First-principles data

Compound  System  Theory  Cd-Se distance (bond to the leaving group) [Å]
Cd(OH)(H2O)2-SeH in an aqueous medium  pre-attack state, target bond denoted by the dash  B3LYP-D4/C-PCM  2.551